Formula; Symmetry; Theory; ΔE_f [eV atom⁻¹]
ZrHfC; C2/m, monoclinic; PBEsol; -0.7
Mn20W3C6; R-3m, rhombohedral; r2SCAN; 0.1
V2AlO4; Fd-3m, cubic; r2SCAN; -2.8
CaLaMgTaO6; Pc; r2SCAN; -3.4
InDy6S4; C2/m, monoclinic; r2SCAN; -1.7
C22F14; C2/m; HSE06+D3; -0.6
V2Bi4O11; P2_1/c, monoclinic; r2SCAN+U; -1.9
Hg3TeS2; Cc; r2SCAN+rVV10; -0.2
InZn2AgSe4; I-42m, tetragonal; r2SCAN+rVV10; -0.6
cubic SrCsCl3; Pm-3m, cubic; r2SCAN+rVV10; -2.7
HfTi3N4; R-3m; r2SCAN; -1.9
MoZr4C4; I4/m, tetragonal; r2SCAN; -0.8